Simulation summary

[r2SCAN] Sc2Mg2Co [I4/mmm]: shear modulus = 43 GPa, E = 103 GPa
[r2SCAN+U] SrV4O10 [P-1] (remark: the magnetic order is undecided): net magnetic moment μ = 0.1 μ_B/atom
[r2SCAN] hollandite-type KTi6O12: calculated band gap E_g = 0.0 eV
[r2SCAN] Zr8Pt24B [P4mm], no spin: ΔE_f = -1.0 eV/atom